DFT results

PBEsol ΔSCF on r²SCAN+rVV10 geometries predicts that a surface Ru atom (bonded to O and 9 Ru, and to C of the adsorbate; 1.0 Å below the adsorbate-free surface's top heavy atom) beside the adsorbed product of the step Ru(EtCp)2 → Ru(EtCp)* + EtCp* on O-precovered Ru(0001) (0.25 ML, hcp sites, 2×2) (surface coverage 0.99 nm⁻²) (remark: its lab check passed, but had no case like this; the product may have lower forms) has a Ru 3d5/2 core-level binding energy relative to E_F (calibrated against one experimental peak) of 279.92 eV and a XPS chemical shift of Ru 3d5/2 from the substrate component of -0.07 eV.